Task: estimate the r2SCAN+rVV10 result for restructured clean m-HfO₂(001) after adsorption of 8.5 HBr molecules per nm² (1.05 nm² cell) (remark: a rebuilt layer, which a real surface needn't reach; from a provisional projection).
Answer: mean ICOHP of the intact O–Hf back bonds before modification, for surface O bonded to 1 H of the added atoms -5.67 eV and final-state average ICOHP of the unbroken back bonds to Hf of surface O atoms having 1 added H neighbors -4.29 eV